HSE06 hybrid DFT predicts that polar orthorhombic (Pca21) Hf0.5Zr0.5O2 with Y on 6.25% of the cation sites, Ga on 6.25% of the cation sites and compensating vacancies on 3.12% of the O sites (stress-free, one quasi-random Hf14Zr14Y2Ga2O62 cell) (remark: not checked against measurements) has an a-axis length of 5.260 Å, a b of 5.053 Å and a cell parameter c of 5.101 Å. transition-state theory on HSE06-D3(BJ)//r2SCAN+rVV10 with a ωB97M-V cluster correction predicts that the reaction GaCl3(g) → GaCl2* + Cl* (dissociative adsorption) at the two atoms of one dimer (bare Si and bare Si) on otherwise Cl-saturated Si(001)(2×1) (surface cell area 2.36 nm²) (remark: r2SCAN+rVV10 missed its lab check on barriers; the saddle may be that of another motion) has a log10 of the gas-surface reaction rate in s⁻¹ per free site at a reactant gas pressure of 1 Torr and 800 °C of 4.4, a log10 of the gas-surface reaction rate in s⁻¹ per free site at a reactant gas pressure of 1 Torr and 1000 °C of 4.0, a log10(k/s⁻¹) from the adsorbed state at 400 °C of 9.4, a log10(k/s⁻¹) from the adsorbed state at 600 °C of 10.2, a log10(k/s⁻¹) from the adsorbed state at 800 °C of 10.7 and a log10(k/s⁻¹) from the adsorbed state at 1000 °C of 11.1. r2SCAN meta-GGA predicts that O migration by the interstitial mechanism in Pd2Si (P-62m) (remark: not checked against measurements; reaching this path from the most stable site may cost more) has an E_m along [001] (no ZPE) of 1.04 eV and a migration energy E_m along [001] including zero-point energy of 1.04 eV. HSE06 on r2SCAN geometries predicts that a Zn atom (bonded to 4 O; 3.22 Å from the defect) at an O vacancy holding one H (charge -1; as H on metal; the missing O was bonded to 1 In, 1 Ga and 2 Zn; nearest metals Ga at 1.7 Å, Zn at 2.0 Å, Zn at 2.4 Å, In at 3.1 Å and Ga at 3.2 Å) in glassy InGaZnO4 (remark: such values missed their lab check; a learned potential made the glass; it may ionize in a larger cell; metals trap two of the electrons, and in HSE06 such forms are almost never as stable as charge +1) has a ⁶⁷Zn NQCC (C_Q) of 21.9 MHz. HSE06 on r2SCAN geometries gives an In atom (bonded to 6 O and 1 H; to 7 O without the defect; 1.93 Å from the defect) at interstitial H (charge -1; as H on metal; nearest metals In at 1.9 Å, In at 1.9 Å, Ga at 2.5 Å, Ga at 2.6 Å and In at 3.2 Å) in non-crystalline In-Ga oxide of metal composition In:Ga = 2:1 (remark: such values missed their lab check, which had only other elements; a learned potential made the glass; usually not the lowest form at this charge; includes a lasting rearrangement of the glass) a nuclear quadrupole interaction constant C_Q(¹¹⁵In) of -198 MHz. r2SCAN+rVV10 with HSE06 band edges predicts that an interstitial F atom in zinc-blende GaSb (F-43m, #216) (remark: a lower state may be missing) has an upper limit of the stable charge-state range of 1 e and a q_min (lowest stable charge state) of -1 e. PBE0-D3(BJ)//ωB97X-D3(BJ) gives the gas-phase dissociative ionization e⁻ + Si(OMe)(OEt) → Si(OMe) + OEt⁺ (rearranged) + 2 e⁻ (remark: not checked against measurements) a thermochemical onset at 0 K of 10.90 eV. CCSD(T)//ωB97X-D3(BJ) gives the gas-phase dissociation SiHMe2 → SiMe2 + H (remark: not checked against measurements) a BDE at 0 K of 2.78 eV. r2SCAN+rVV10 gives pseudomorphic Co on Cu(111) (1 monolayer) a work function Φ of 5.55 eV, a closest film–substrate contact to Cu, first film layer of 2.52 Å, a q_Bader per atom (first layer) of 0.01 e, a layer-resolved Hirshfeld spin moment per atom of the top layer, absolute value of 1.80 μB and a d-band center of the top layer relative to the Fermi level of -1.52 eV. r2SCAN meta-GGA gives the rock-salt TiN(001) / L12 Al3Sc(111) junction (lowest layer listed first, 10 and 3 surface cells matched, strain within 1.8%, close-packed rows parallel) (remark: an idealized interface) a bottom TiN net charge per area (Bader partitioning) of -1.1 e/nm² and an upper-Al3Sc net Bader charge per unit area of 1.1 e/nm². DFT (PBEsol) predicts that monoclinic (P21/c) HfO2 with Co on 9.38% of the cation sites and compensating vacancies on 4.69% of the O sites (stress-free, one quasi-random Hf29Co3O61 cell) (remark: not checked against measurements) has a calculated E_gap (counting any defect levels) of 0.72 eV. r2SCAN+rVV10 predicts that tetragonal (P42/nmc) Hf0.5Zr0.5O2 with Y on 6.25% of the cation sites and compensating vacancies on 1.56% of the O sites (clamped to the polar phase's (001) plane at 0% biaxial strain, in its own lowest orientation, one quasi-random Hf15Zr15Y2O63 cell) (remark: not checked against measurements; the tetragonal cell is distorted, and is tetragonal only on average) has a mean electronic dielectric constant of 4.82. PBEsol on r2SCAN+rVV10 geometries predicts that La substituting for Hf at the 180° domain wall on (100) in ferroelectric orthorhombic (Pca2_1) HfO2 (same tetragonal distortion in both domains, no polar-layer offset, q = -1, defect at nonpolar parent coordinates (0, 0, 0), 51 Å² of DW per defect, DW motion without O leaving its cation tetrahedron) (remark: not checked against measurements; the wall slides freely from some places; the fixed cell favours places midway through a step; depends on the cell's width; uncorrected for its images' field, which can attract the wall) has an overall energy barrier for the domain wall to pass the defect, easier direction of 0.485 eV and a highest overall energy barrier for domain-wall motion past the defect in the harder direction of 0.492 eV. r2SCAN on r2SCAN+rVV10 geometries gives the reaction Si-O + NH3 → Si-NH2 + H-O of one molecule with one Si-O bond in amorphous SiOCN with 11% H (modelled as Si40O40N18C10H14) (at one 1.68 Å bond picked for a low transition state, with the attacked Si bonded to 2 O, 1 N and 1 C, and the leaving O to 2 Si at an angle of 153° to the bond) (remark: barely checked against measurements; the glass is a bond-switching model; probably about 0.2 eV too low, to judge by coupled cluster on molecules; the highest of 2 saddles) an energy of the activated complex relative to the free gas and the bare glass of 0.76 eV. B3LYP-D4/C-PCM with no outer waters predicts that the aqueous species Ni(C5HF6O2)(H2O)4⁺ (octahedral, triplet, ligand bound by 2 carbonyl O; ligand, in any protonation state: hexafluoroacetylacetonate) has an O–H bond length for the most positively charged H of 0.971 Å, a zero-point vibrational energy of 431.7 kJ/mol and a coordination number of nickel of 6. ωB97X-D3(BJ) gives gaseous C2F3Cl⁺ (doublet, cation of: chlorotrifluoroethylene) a zero-point energy correction of 0.576 eV, a lowest vibrational frequency in the harmonic approximation of 122 cm-1 and a largest harmonic wavenumber of 1675 cm-1.